Simulation summary

- (11-20)-cut slab of B4 (wurtzite, P63mc) GaN with 10 cationic layers and vacuum on both sides, with 3 H2O taken up on each face per 29 Å² cell: LDA on r²SCAN+rVV10 geometries (remark: not checked against measurements) E_rel (refs. bulk P63mc WZ and free H2O, 0 K) -260.0 meV per cation